Calculated properties

We ran r2SCAN on orthorhombic Ga2AgMg5 (space group Pbam) and found that its theoretical E_g is 0.00 eV.
When tetragonal Sn3Pd4YBa2 (space group P-4m2) is calculated with r2SCAN, the theoretical E_g is 0.00 eV.
When cubic hafnium oxysulfide (space group P213) is calculated with HSE06, the theoretical E_g is 4.01 eV.
We ran HSE06 on vacancy-ordered double perovskite rubidium hexachloropalladate (space group Fm-3m) and found that its theoretical E_g is 2.27 eV.
We ran r2SCAN on hexagonal GaMn3Ti2 (space group P63/mmc) and found that its theoretical E_g is 0.00 eV.
We ran r2SCAN+rVV10 on monoclinic ThCe2Sr3As6 (space group C2/m) and found that its theoretical E_g is 0.70 eV.
When orthorhombic C11H10Cl2N2O9 (space group P21212) is calculated with HSE06, the theoretical E_g is 4.45 eV.
When C13H13NO3 (space group P21) is calculated with HSE06, the theoretical E_g is 4.18 eV.
We ran r2SCAN on Y3ZrPt12 (space group P4/mmm) and found that its theoretical E_g is 0.00 eV.
When monoclinic InBeKF4 (space group P21/m) is calculated with HSE06, the theoretical E_g is 1.75 eV.
When cubic Ca8N4S (space group F-43m) is calculated with r2SCAN, the theoretical E_g is 1.01 eV.
When orthorhombic Mo5W6Sc (space group Immm) is calculated with r2SCAN, the theoretical E_g is 0.00 eV.